r²SCAN run on Co1 Cu1 Hf1 Ti1 [F4̄3m] finished: fully quasi-harmonic mean linear thermal expansivity at T = 300 K computed with r2SCAN = 8.3 ppm/K, absolute ratio of negative- to positive-Grüneisen mode contributions to thermal expansion at 300 K, calculated with r²SCAN = 0.00 %, estimated high-T (∂P/∂T)_V from r2SCAN = 3.52 MPa/K